Computed values

DFT (PBEsol) predicts that yttrium indium gallium nitride (YInGa$_4$N$_6$) (space group Cm) has a calculated band gap of 1.46 eV.

DFT-LDA gives ordered Ga$_{0.5}$Al$_{0.5}$As (space group P$\bar{4}$m2) (ε$_{biax}$ = -3% in the (001) plane) a calculated band gap of 1.09 eV.

MS2 predicts that α-CdSO4 (space group Pmn21) has a calculated band gap of 3.74 eV.

DFT (PBE) gives alpha-iron(II) sulfate (ferromagnetic (001) sheets with alternating magnetization) a calculated band gap of 0.39 eV.

DFT (PBEsol) predicts that MnFeNi2 (space group Cmmm) (+1.2% biaxial strain in the (100) plane) has a calculated band gap of 0.00 eV.

WC gives Y5InN6 (space group C2/m) (on the lattice of Sc5InN6) a calculated band gap of 0.46 eV.

Experimentally, unstrained AlSb (sphalerite, F-43m) has a band gap of 1.6 eV (298 K). GW (G0W0 from PBE) gives AlSb (aluminum antimonide) (uniaxially strained by -0.5% along [111]) (remark: doubtful: the k-points may have missed a band edge, or a crossing of bands) a calculated band gap of 1.67 eV.

MS2 gives NbTiSi4 (space group Amm2) a calculated band gap of 0.00 eV.

DFT (PBE) gives Ba$_2$GeO$_4$ (barium orthogermanate) (space group I4/mmm) a calculated band gap of 2.14 eV.

DFT (PBE) predicts that the Au-Cu-Sn compound Au$_2$CuSn (space group P3m1) (8 GPa) has a calculated band gap of 0.00 eV.

As measured, AlP (F-43m) has a band gap of 2.45 eV (zincblende, 298 K, indirect). GW (G0W0 from PBE) predicts that zinc-blende aluminum phosphide has a calculated band gap of 2.37 eV.

Experiment gives unstrained Al2O3 (θ, C2/m) a band gap of 7.4 eV. HSE06@PBE predicts that theta-aluminum oxide ((001) biaxial strain, ε$_∥$ = -4.5%, ε$_⊥$ = 0) has a calculated band gap of 7.37 eV.